We ran r²SCAN on Si: the Si(001) surface with 1 Si and 4 H added, structure 872783 and found that its relative energy (starting structure = 0) is -1.40 eV.